Q: What does r²SCAN give for Ag$_{3}$ReCl$_{2}$F$_{6}$ (C2/m)?
A: The mean spins with what they induce (Re) is 2 μB.

In the lab, Cu2(OH)3Cl (Pnma) shows a density of 3.76 g/cm³ (atacamite, from specific gravity).
Q: What does r²SCAN give for atacamite (Cu$_{2}$(OH)$_{3}$Cl)?
A: The energy above hull is 0.0 meV/atom, the cohesive energy is 3.65 eV/atom and the density is 3.77 g/cm³.